Computed values

PBEsol run on Sn₆S₂PoTe₃ (space group C2/m), uniaxial [010] strain of +0.75% finished: reflectivity R(λ = 589 nm) = 72.41 %, refractive index at 589 nm = 3.559, k at 589 nm = 5.551, refractive index at 193 nm = 1.264, k at 193 nm = 1.953
PET-OMat-S (machine-learned potential) run on Bi₂AsTe (space group R3̄m) finished: volume per atom = 30 Å³/atom
TASK run on AgCd₂AlSe₄ (space group Cm) (remark: doubtful) finished: directionally averaged hole effective mass (harmonic mean) = 0.702 m_e
PBEsol run on CsCuF6 (space group R-3) (remark: doubtful) finished: average electron effective mass = 3.07 m_e